DFT results

rhombohedral Mn₂Sn(PO₄)₃ [R3̄c, No. 167] by r2SCAN+U → ΔEf -2.2 eV per atom
AsS2 [C2/m] by HSE06 → computed band gap 1.6 eV